First-principles data

[r²SCAN+rVV10] FeMn₂CrZr₂ (No. 12) (remark: doubtful): volume = 16 A^3/atom
[PBEsol] SrTe (No. 194): volume = 37 A^3/atom
[PBEsol] AlNi₇ (No. 139), +1.5% biaxial strain parallel to (100): volume = 11 A^3/atom
[GAM] Ag4TiTe4 (I-42m), -1.5% biaxial strain in the (110) plane: volume = 32 A^3/atom
[HSEsol] RbGaO2 (I-42d): volume = 16 A^3/atom
[PBEsol] AgKO₂ (No. 15), +0.5% biaxial strain parallel to (001): volume = 20 A^3/atom
[PBEsol] CuAu-ordered GaAlN2 (P-4m2), at 5 GPa: volume = 11 A^3/atom
[optB86b-vdW] ordered GeS₀.₅SeTe₀.₅ (No. 156): volume = 23 A^3/atom